## TaNbO5 (P2/m), biaxial ε∥ = +1.5%, (001) plane
HSE06@PBE results
computed band gap: 4.35 eV

## In2GaAlO6 (R3)
PBE+D3(BJ) results
computed band gap: 1.77 eV